Calculated properties

orthorhombic TaFeCo in Imma, no. 74, (211) slab; DFT-r2SCAN; surface formation energy 2.85 J/m²
tetragonal Cu2AuPS4 in I-42m, no. 121, (001) slab; r2SCAN+rVV10; surface formation energy 0.48 J/m²
monoclinic Ca2VWO6 in P21/c, no. 14, (111) slab; r2SCAN+U; surface formation energy 1.38 J/m²
tetragonal LaAgOSe in P4/nmm, no. 129, (101) slab; DFT-r2SCAN; surface formation energy 0.80 J/m²
cubic AcS in Fm-3m, no. 225, (100) slab; DFT-r2SCAN; surface formation energy 0.63 J/m²
hexagonal Ni6Ge2Si in P-62m, no. 189, (20-21) slab, no spin; DFT-r2SCAN; surface formation energy 1.89 J/m²
rhombohedral SrLa7Zr6N14 in R-3, no. 148, (3-1-24) slab; DFT-r2SCAN; surface formation energy 0.85 J/m²
cubic ScMgCu4 in F-43m, no. 216, (110) slab; DFT-r2SCAN; surface formation energy 1.65 J/m²
rhombohedral Hf3Zr9O4 in R32, no. 155, (10-14) slab; DFT-r2SCAN; surface formation energy 2.06 J/m²
trigonal MgNi2F6 in P-31m, no. 162, (11-20) slab; r2SCAN+U+rVV10; surface formation energy 0.99 J/m²
rhombohedral Sc3Pd2Pt6Sn4 in R-3m, no. 166, (02-21) slab; DFT-r2SCAN; surface formation energy 1.03 J/m²
cubic PtGaGe in F-43m, no. 216, (110) slab; DFT-r2SCAN; surface formation energy 1.06 J/m²
tetragonal GaSnBi in I4mm, no. 107, (103) slab; RPBE; surface formation energy 0.21 J/m²
ScCuSb in R3m, (0001) surface; DFT-r2SCAN; surface formation energy 1.25 J/m²
AlB2-type zirconium boride, (11-20) slab; DFT-r2SCAN; surface formation energy 3.58 J/m²
monoclinic CaMgCl4 in P2/m, no. 10, (101) slab; r2SCAN+rVV10; surface formation energy 0.36 J/m²
SrZr2CN2 in P-3m1, (0001) surface; DFT-r2SCAN; surface formation energy 1.53 J/m²
monoclinic Rb3Cu3W2S7 in P21, no. 4, (100) slab; DFT-r2SCAN; surface formation energy 0.04 J/m²
orthorhombic CsSnBr3 in Pnma, (120) surface; r2SCAN+rVV10; surface formation energy 0.21 J/m²
orthorhombic PdInSn in Cmce, no. 64, (201) slab; DFT-r2SCAN; surface formation energy 0.85 J/m²
orthorhombic SO3 (sulfur(VI) oxide) in P212121, no. 19, (102) slab; DFT-r2SCAN; surface formation energy 0.03 J/m²
orthorhombic SrPt3O6 in Cmmm, no. 65, (021) slab; DFT-r2SCAN; surface formation energy 0.94 J/m²
orthorhombic LiAgCdAl2S5 in C222, no. 21, (010) slab; r2SCAN+rVV10 (remark: may be polar); surface formation energy 1.28 J/m²
triclinic Zr2Fe3Ni in P1, no. 1, (011) slab; DFT-r2SCAN; surface formation energy 2.25 J/m²
tetragonal MgIr2Be2 in P4/mbm, no. 127, (100) slab; DFT-r2SCAN; surface formation energy 2.11 J/m²
orthorhombic Ba3Cu4Si2 in Cmmm, no. 65, (201) slab; DFT-r2SCAN; surface formation energy 0.58 J/m²
monoclinic AgCu3O4 in P2/m, no. 10, (001) slab; DFT-r2SCAN; surface formation energy 0.41 J/m²
orthorhombic Mo2IrPt in Pmma, no. 51, (100) slab; DFT-r2SCAN; surface formation energy 2.59 J/m²
monoclinic Al2GeO5 in C2/c, no. 15, (001) slab; DFT-r2SCAN; surface formation energy 1.68 J/m²
hexagonal PdReN2 in P63/mmc, no. 194, (10-11) slab; DFT-r2SCAN; surface formation energy 2.55 J/m²
hexagonal Ca6NiCu5As6 in P-62m, no. 189, (10-12) slab, no spin; DFT-r2SCAN; surface formation energy 1.06 J/m²
VO(AsO4) in Cc, (101) surface; r2SCAN+rVV10 (remark: may be polar); surface formation energy 0.87 J/m²